Computed values

- gaseous InCl(NH2)2⁻, doublet, anion of: diamidochloroindium: ωB97X-D3(BJ) In partial atomic charge (Hirshfeld) 0.21 e, Cl partial atomic charge (Hirshfeld) -0.49 e, lowest Hirshfeld group charge among the amido ligands -0.37 e, max. Hirshfeld charge per NH2 ligand -0.35 e, Hirshfeld spin density on In 0.69, Hirshfeld spin density on Cl 0.07